DFT results

Within PET-OMAD-S (machine-learned potential), Cu3Li [#221] (remark: without LO-TO splitting) is found to have a highest optical phonon frequency at Γ of 428 cm-1.
Al3GaInP5 [#44] was studied in r2SCAN, where its calculated min. direct gap equals 1.877 eV.
Within HISS, Mg2Pb2S5Sn [#160] (uniaxial strain ∥ [0001]: +2.4%, transverse dimensions constant) is found to have a calculated min. direct gap of 1.605 eV, a strain-induced change in total energy of 4.648 meV/atom and a uniaxial stress (tension positive) of 2.745 GPa.
CdMgTe5Zn3 [#160] was studied in r2SCAN, where its volume equals 30.9 A^3/atom.
Mg3HfTi2Ir3Al3 [Imm2] was studied in LAK (remark: doubtful), where its conduction-band effective mass equals 0.97 m_e.
Pd4CuGaAs [P4/mmm] was studied in r2SCAN-L, where its formation energy from the elements equals -0.38 eV atom⁻¹.
Cl2Fr2K2O [#139] was studied in r2SCAN, where its calculated bandgap equals 1.40 eV.
ZrSnO4 [I-4m2] (+2.4% biaxial strain in the (001) plane) was studied in rigid-ion Morse (force field), where its minimum optical phonon frequency ω_min at the Γ point (imaginary modes negative) equals 176.5 cm-1.
Within PBEsol, NbNi [#123] is found to have a B_0 of 211 GPa.
Within HSE06, F6InLa [#225] (+2% (001) biaxial strain, out-of-plane dimension fixed) is found to have a minimum optical phonon frequency ω_min at the Γ point (imaginary modes negative) of 62.29 cm-1.
C4MoSiV2 [#156] was studied in PBEsol, where its minimum optical phonon frequency ω_min at the Γ point (imaginary modes negative) equals 83.19 cm-1.
HfZn2Zr3 [#99] (constrained to the HfZr3Au2 lattice) was studied in HSE06, where its calculated bandgap equals 0.00 eV.
Within r2SCAN+rVV10, CsRb2InBrCl3 [Pm] is found to have a volume of 37.1 A^3/atom.
Ti2MoSi [Ama2] was studied in PBEsol, where its minimum optical phonon frequency ω_min at the Γ point (imaginary modes negative) equals 129.1 cm-1.
HgAsP [R3m] was studied in PBEsol, where its VRH shear modulus G equals 12.52 GPa, its VRH Young's modulus equals 32.28 GPa, its elastic modulus C11 equals 91.82 GPa, its elastic modulus C12 equals 22.71 GPa, its elastic modulus C13 equals 14.56 GPa and its elastic modulus C33 equals 17.32 GPa.
Within N12, F6LiRb2Sc [#225] is found to have a calculated min. direct gap of 6.842 eV.
BrNTh [#129] (-0.5% biaxial strain parallel to (001)) was studied in r2SCAN+D3(BJ), where its strain-induced change in total energy equals 0.460 meV/atom and its mean biaxial stress (tension positive) equals -0.684 GPa.
Zr4O [Pm-3m] was studied in r2SCAN, where its formation energy from the elements equals -1.20 eV atom⁻¹.
Within MVS, KNaLiVS4 [I-4] is found to have a conduction-band effective mass of 1.65 m_e.
Within PET-MAD-S 1.6+D3(BJ) (machine-learned potential), AlCs3H3Sb3Sc2 [#146] is found to have a formation energy from the elements of -0.58 eV atom⁻¹.
scheelite-type HfO4Si (+1.2% biaxial strain parallel to (110)) was studied in MACE-MPA-0 (machine-learned potential), where its strain-induced change in total energy equals 3.326 meV/atom and its mean biaxial stress (tension positive) equals 4.401 GPa.
Within OFR2, AuLaSi [#47] (constrained to the LaZnSi lattice) is found to have an electronic DOS in a window of about ±0.2 eV centered on the Fermi energy of 0.520 states/eV per atom.
Within PBEsol+SOC, CaF6Re [#148] is found to have a magnetization M of 0.36 μB/atom.
Within PBEsol, CdPb3S2Se2 [#160] (under +2.4% shear between [11-20] and [1-100]) is found to have a strain-induced change in total energy of 1.004 meV/atom and a σ_shear of 0.529 GPa.
B4Hf3 [#71] was studied in r2SCAN+D3(BJ)-ATM, where its electronic DOS in a window of about ±0.2 eV centered on the Fermi energy equals 0.299 states/eV per atom.
Within PET-OMAD-S (machine-learned potential), BiCu3Se4 [#12] is found to have a formation energy from the elements of -0.12 eV atom⁻¹.
Measurements on Cd0.75Hg0.25Te (alloy, F-43m) find an optical gap of 1.03 eV (film, electrodeposited, annealed at 300 C, optical absorption). Within PBEsol, HgCd3Te4 [I-42m] is found to have a calculated bandgap of 0.27 eV.
TiMo6 [R-3m] (on the lattice of VMo6) was studied in PBEsol, where its calculated bandgap equals 0.00 eV.
Co2RuSn [#225] was studied in PBEsol, where its minimum optical phonon frequency ω_min at the Γ point (imaginary modes negative) equals 165.6 cm-1.
Al2Ir2NiPt [#99] (constrained to the Co2PtNiAl2 lattice) was studied in vdW-DF2, where its electronic DOS in a window of about ±0.2 eV centered on the Fermi energy equals 0.692 states/eV per atom.
CdMg3O6Zn2 [#156] was studied in WC, where its conduction-band effective mass equals 0.27 m_e.
Li2O4Rb2Th [#12] (+2.25% biaxial strain parallel to (010)) was studied in HSE06, where its calculated bandgap equals 4.80 eV.